Formula; Symmetry; Case; Functional; Remark; Result
amorphous Si2N2O functionalized with NH2 at 1.7/nm², OH at 3.4/nm² and NH at 3.4/nm²; -; reaction N-H* + HfCp(NMe2)3 → N-Hf(C5H5)(NMe2)2* + HNMe2 (HfCp(NMe2)3 = (cyclopentadienyl)tris(dimethylamido)hafnium), 1.18 nm² cell, gas at 10 Pa; transition-state theory on HSE06-D3(BJ)//r2SCAN+rVV10; "r2SCAN+rVV10 missed its lab check on sticking probabilities; a lower path may exist; its edge-sharing tetrahedra may be unusually reactive; one patch of a glass that a learned potential made; the slab has a lower form; with estimated vibrations"; "log₁₀ of the net reaction rate per surface site (s⁻¹) at 150 °C, side reactions ignored 1.5; log₁₀ of the net reaction rate per surface site (s⁻¹) at 250 °C, side reactions ignored 0.6; log₁₀ of the net reaction rate per surface site (s⁻¹) at 350 °C, side reactions ignored 0.1; log₁₀ of the net reaction rate per surface site (s⁻¹) at 450 °C, side reactions ignored -0.3"
added Ge atom in a-Al2O3; -; charge +4, Fermi level at mid-gap, mean over cells' lowest sites; r2SCAN+rVV10 on r2SCAN geometries; "not checked against measurements; a learned potential made the glass"; "incorporation energy with respect to bulk Ge 3.73 eV; solution energy relative to an isolated Ge atom -0.33 eV"
bare Cu2O(111); -; ordered monolayer of C6H6O (R-OH → RO* + H*, R = phenyl, H* on a surface anion), 4.84 molecules per nm², 3 per cell; rev-vdW-DF2; "a non-stoichiometric surface may be more stable; not every molecule is bonded to the surface; protons moved, so the layer isn't quite the equation's product; includes a rearrangement of the surface"; "mean molecule–substrate bond count 0.67 per molecule; average length of the bonds between the molecule's oxygen and surface copper 1.85 Å"
ScCl2(ads) → ScCl(ads) + Cl(ads) on Al3Sc(111) with mixed Al/Sc termination; -; -; harmonic transition-state theory on optB88-vdW//rev-vdW-DF2; the same calculation in rev-vdW-DF2 missed its lab check on barriers; "decadic logarithm of the forward rate coefficient in s⁻¹ at 200 °C 3.2; decadic logarithm of the forward rate coefficient in s⁻¹ at 300 °C 4.9; decadic logarithm of the forward rate coefficient in s⁻¹ at 400 °C 6.0; log10 of the site-normalized backward rate constant in s⁻¹ at unit coverages, 300 °C 12.5"
Ti-alloyed polar Pca2₁ ZrO2 with Ti on 9.38% of cation sites; -; stress-free, one quasi-random Zr29Ti3O64 cell, uniform polarization reversal with oxygen crossing the cation planes, through Pbcm; r²SCAN; not checked against measurements; "polarization reversal barrier 130.8 meV per formula unit; energy of the switched state relative to the initial state, with the dopant sites unchanged 0.3 meV per formula unit; c-axis spontaneous polarization, half the polarization change on switching 75.6 μC/cm2"
gaseous RuH(CH3)(tmm)(CO)2; -; tmm: trimethylenemethane; PBE0-D3(BJ)//ωB97X-D3(BJ); a species has a lower, rearranged form; triplet energy relative to the singlet state 12.7 kJ/mol
zinc-blende GaAs; F-43m; Ge on Ga's site, charge +1, no free-carrier scattering, 1e20 defects/cm³; r2SCAN + T-matrix and Boltzmann transport; "this method missed its lab check on dopants that give free carriers; the defect's scattering is probably a little low"; "κ_lat at 300 K with boundary scattering (L = 20 nm) 6.85 W m-1 K-1; κ_lat at 300 K with boundary scattering (L = 100 nm) 15.5 W m-1 K-1; κ_lat at 300 K with boundary scattering (L = 1000 nm) 29.3 W m-1 K-1"
decomposition CH3OH* → CH3O* + H* over Ni-terminated δ-Ni2Si(100), indexed with b < a < c; -; -; optB88-vdW//rev-vdW-DF2; not checked against measurements; reaction energy E_rxn, non-interacting separate adsorbates -0.27 eV